First-principles data

1. Nb2AsP (space group Imm2), +1.8% shear strain between [100] and [010]: PBE strain energy per atom 2.971 meV atom⁻¹, shear stress 3.142 GPa
2. FeCo9 (space group #187), at 4.5 GPa: LDA density of states within about 0.2 eV of the Fermi energy 1.025 states/eV per atom, spin polarization near the Fermi level -42.91 %, largest local spin magnetic moment μ_spin 2.068 Bohr magnetons
3. LiBeBi (space group #129): PBEsol electron band mass 0.32 m_0
4. TaNb2VO10 (space group #6): PBEsol calculated band-gap energy 1.4 eV